Simulation summary

Task: estimate the DFT-HSE06 result for nitrogen on the oxygen site paired with lithium on the gallium site in beta-gallium sesquioxide (charge +2, spin 1/2, on the Ga site with 4 O at a mean 1.84 Å and the O site with 3 Ga at a mean 1.87 Å, about C1 symmetry, nucleus: Li with 4 O at 1.73 to 2.12 Å, 1 N at 2.15 Å and 1 Ga at 2.42 Å, part of the defect, 2.15 Å from the atom with the most spin).
Answer: A(⁷Li) principal value (smallest in magnitude) -1.66 MHz, intermediate-magnitude principal value of the ⁷Li hyperfine tensor -7.21 MHz and largest-magnitude principal value of the ⁷Li hyperfine tensor -9.85 MHz